DFT results

- α-Al2O3, substitutional Zr on the Al site (ZrAl), charge 0, spin 1/2, about C1 symmetry, nucleus: Al with 6 O at 1.84 to 2.01 Å, 3.5 Å from the atom with the most spin: HSE06 (remark: the isotropic part lacks core polarization) isotropic hyperfine parameter a for ²⁷Al 24.9 MHz, ²⁷Al anisotropic hyperfine constant b (A∥ = a + 2b) 1.41 MHz
- wurtzite AlN, substitutional P on the Al site (PAl), charge -1, spin 1/2, about Cs symmetry, nucleus: Al with 4 N at 1.87 to 1.90 Å, 5.81 Å from the atom with the most spin, mean of 2 alike: DD-PBE0 on HSE06 geometries (remark: this charge is never the stable one; rough, as it's sensitive to the k-mesh; the isotropic part lacks core polarization) isotropic hyperfine parameter a for ²⁷Al 6.66 MHz, ²⁷Al anisotropic hyperfine constant b (A∥ = a + 2b) 0.22 MHz